Q: What does DD-PBE0 give for substitutional F at the O site in low-density amorphous InGaZnO4 (ρ = 5.53 g/cm³) (O site with Zn–O bonds of 2.07 and 2.17 Å and In–O bonds of 2.09 and 2.15 Å before substitution) (remark: a learned potential made the glass; not checked against measurements; one site in one model; includes a lasting rearrangement of the glass)?
A: The (+1/−1) thermodynamic transition level below the conduction band edge is -0.14 eV.